{"formula": "the reaction (CH3)2NNH2* → N(CH3)2* + NH2* on Ru(0001) precovered with 1.9 (MeCp) per nm²", "case": "1.59 nm² cell", "xc": "optB88-vdW//rev-vdW-DF2", "remark": "the same calculation in rev-vdW-DF2 missed its lab check on clean surfaces' barriers; any barrier to entering the layer is left out", "energy of the activated complex relative to the reactant in the gas phase [eV]": -1.04}
{"formula": "the reaction Rh(CH2CHCHCH2)(Cp)* → Rh(CH2CHCCH2)(Cp)* + H* on Rh(111) precovered with 7.6 CO per nm²", "case": "1.57 nm² cell", "xc": "RPBE//rev-vdW-DF2", "energy of the activated complex relative to the reactant in the gas phase [eV]": 2.75, "transition-state destabilization relative to the clean surface, both energies referenced to the gas (positive = less stable) [eV]": 2.43}
{"formula": "H abstraction from NH3* forming NH2* and H* on Mo(321) functionalized with 1.8 acac per nm²", "case": "1.67 nm² cell, acac: acetylacetonate", "xc": "optB88-vdW//rev-vdW-DF2", "remark": "the same calculation in rev-vdW-DF2 missed its lab check on clean surfaces' barriers; the layer has a lower arrangement that the search missed; any barrier to entering the layer is left out", "energy of the activated complex relative to the reactant in the gas phase [eV]": -0.48}
{"formula": "the reaction Ir(MeCp)(chd)* → Ir(chd)* + (MeCp)* on Ir(211) precovered with 7.7 O per nm²", "case": "1.82 nm² cell, chd: 1,3-cyclohexadiene", "xc": "r²SCAN+rVV10//rev-vdW-DF2", "remark": "the same calculation in rev-vdW-DF2 missed its lab check on clean surfaces' barriers; the top lies below the separated reactants or products", "energy of the activated complex relative to the reactant in the gas phase [eV]": -3.02}
{"formula": "reaction CoCp(CO)2* → Co(CO)2* + (Cp)* on Si-terminated CoSi2(111) precovered with 2.0 (Cp) per nm²", "case": "slab cell with a surface area of 1.49 nm²", "xc": "optB88-vdW//rev-vdW-DF2", "remark": "the same calculation in rev-vdW-DF2 missed its lab check on clean surfaces' barriers; the layer rearranges into a higher form than its reference, and a lower one may exist; the search may have missed a lower arrangement of the layer; any barrier to entering the layer is left out; DFT didn't follow the whole path", "energy of the activated complex relative to the reactant in the gas phase [eV]": -0.30}
{"formula": "fragmentation of adsorbed TiBr4 into adsorbed TiBr3 and one bromine adatom on the Si-terminated (111) face of C54 TiSi2 precovered with hydrogen at an areal density of 17.6 atoms/nm²", "case": "slab cell with a surface area of 1.36 nm²", "xc": "rev-vdW-DF2", "remark": "this method missed its lab check on clean surfaces' barriers; the layer has a lower arrangement that the search missed; the surface itself rearranges; the search may have missed a lower arrangement of the layer; may include a further rebuilding of the surface", "energy of the activated complex relative to the reactant in the gas phase [eV]": 0.31}